{"compound": "TiAlGe", "space_group": "Cmcm", "system": "spin-orbit: if heavy", "method": "phonons alone in r²SCAN, at 300 K", "phonon-limited electrical resistivity at 300 K (r2SCAN, including any spin-orbit correction) [μΩ-cm]": 17.86, "electron λ_mfp (300 K, r2SCAN, any SOC correction applied) [nm]": 9.3}
{"compound": "orthorhombic ZnGeN2", "space_group": "Pna21", "system": "temperature: 300", "method": "HSE06 hybrid DFT", "highest principal lattice thermal conductivity at 300 K from the Peierls–Boltzmann equation with the HSE06 hybrid functional [W/m-K]": 68.10, "direction-averaged LTC in the isotopically pure limit at 300 K (phonon BTE at the HSE06 level) [W/m-K]": 69.67, "Γ_4ph/Γ_total of heat-carrying modes (300 K, BTE, HSE06) [%]": 3.5, "MFP below which phonons contribute 50% of κ_lat at 300 K (HSE06, BTE) [nm]": 464.6, "aa component of the lattice thermal conductivity tensor at 300 K (phonon Boltzmann equation, DFT-HSE06) [W/m-K]": 62.62, "κph,b (300 K, HSE06 BTE) [W/m-K]": 63.28}
{"compound": "triclinic Tl2AgBrCl2", "space_group": "P1, No. 1", "method": "r²SCAN with the gap of HSE06, with independent particles", "imaginary refractive index k of the film at 193 nm": 1.40, "193 nm refractive index (RI) of the film": 2.35}
{"compound": "triclinic ordered Sr0.5Ca0.5Sn0.5Si0.5O2I", "space_group": "P-1, No. 2", "method": "r2SCAN meta-GGA", "bulk modulus [GPa]": 26}
{"compound": "CrZrV2O6", "space_group": "R3", "method": "r2SCAN meta-GGA", "volume per atom [Å³/atom]": 11}
{"compound": "Ge4Te3S", "space_group": "R3m", "method": "r²SCAN+rVV10", "bulk modulus [GPa]": 39}
{"compound": "InSnTaO6", "space_group": "P321", "method": "r2SCAN meta-GGA", "rigidity modulus [GPa]": 77, "Young's modulus E [GPa]": 203}
{"compound": "monoclinic Pr2MgNiO6", "space_group": "P21/m, No. 11", "method": "r2SCAN meta-GGA", "bulk modulus [GPa]": 147}
{"compound": "tetragonal SiSe2", "space_group": "I-42d, No. 122", "measured": "SiSe2 (phase not stated): band gap = 2.4 eV", "method": "HSE06 with spin-orbit coupling", "calculated Eg [eV]": 3.3}
{"compound": "orthorhombic Bi2MnO4", "space_group": "Imm2, No. 44", "method": "r²SCAN+U", "volume per atom [Å³/atom]": 15}
{"compound": "KVCl6", "space_group": "C2/c", "method": "r²SCAN+rVV10", "density ρ [g/cm^3]": 2.63, "decomposition energy ΔEd (compound minus competing phases) [meV per atom]": 15, "atomisation energy per atom [eV per atom]": 3.27}
{"compound": "hexagonal CsCu3Se3", "space_group": "P63/mcm, No. 193", "method": "r²SCAN+rVV10, from the optical spectrum", "ωp,intra [eV]": 3.41}